Simulation summary

crystal; symmetry; theory; heat of formation [eV per atom]
strontium cadmium tin oxide Sr15CdSn16O48; I-42m; hybrid DFT (HSE06); -2.21
yttrium iron carbide Y2Fe17C2; C2/m; DFT (r2SCAN); -0.04